Calculated properties

crystal, symmetry, method, refractive index, birefringence
potassium tetratungstate, "C2, monoclinic", "r²SCAN, of the electrons alone, at long wavelengths", 1.924, 0.281
lutetium arsenate, "Cmcm, orthorhombic", "r²SCAN, of the electrons alone, at long wavelengths", 1.780, 0.018
CsLiPbS2, I-4m2, "r²SCAN, of the electrons alone", 2.246, 0.424
CaMg2GaN3, "R3m, rhombohedral", "r²SCAN, of the electrons alone, at long wavelengths", 2.390, 0.019